Crystal, Space group, Functional, Bulk modulus [GPa]
L12 Ni3Pd, "Pm-3m, no. 221", DFT (LDA), 240